Simulation summary

monoclinic EuGd$_2$BeO$_5$ (P2$_1$/c)
functional: DFT (r2SCAN)
site-projected magnetic moment of Eu: -6.71 μ_B

monoclinic Sc$_2$Zr$_3$C$_4$ (C2/m)
functional: DFT (r2SCAN)
site-projected magnetic moment of Sc: 0.04 μ_B

orthorhombic TaFe$_5$Pt$_6$ (Cmmm)
functional: DFT (r2SCAN)
site-projected magnetic moment of Ta: -0.40 μ_B

tetragonal Fr$_3$OsF$_7$ (P4/mbm)
functional: DFT (r2SCAN)
site-projected magnetic moment of Os: 1.02 μ_B

rhombohedral K$_4$NiBr$_6$ (R-3c)
functional: r2SCAN+U+rVV10
site-projected magnetic moment of Ni: 1.66 μ_B
site-projected magnetic moment of Br: 0.04 μ_B

trigonal Pu$_2$AsON (P3m1)
functional: DFT (r2SCAN)
site-projected magnetic moment of As: -0.33 μ_B
site-projected magnetic moment of O: -0.07 μ_B
site-projected magnetic moment of N: -0.29 μ_B

monoclinic Co$_4$Ni$_3$Pd (C2/m)
functional: DFT (r2SCAN)
site-projected magnetic moment of Pd: 0.31 μ_B

cubic ZrTiCo$_4$ (F-43m)
functional: DFT (r2SCAN)
site-projected magnetic moment of Zr: -0.34 μ_B
site-projected magnetic moment of Ti: -0.71 μ_B
site-projected magnetic moment of Co: 1.48 μ_B

orthorhombic Zr$_2$Ni$_3$Ir$_3$ (Pmmm)
functional: DFT (r2SCAN)
site-projected magnetic moment of Zr: -0.07 μ_B

monoclinic CaNiSiO$_4$·H$_2$O (Cc)
functional: r2SCAN+U
site-projected magnetic moment of Ni: 1.66 μ_B

AgCr2PaO8 (I-4m2)
functional: DFT (r2SCAN)
site-projected magnetic moment of Pa: 0.10 μ_B

triclinic C$_{11}$H$_{19}$Cl$_2$FeN$_2$PS (P-1)
functional: r2SCAN+rVV10
site-projected magnetic moment of Fe: 3.27 μ_B
site-projected magnetic moment of S: 0.03 μ_B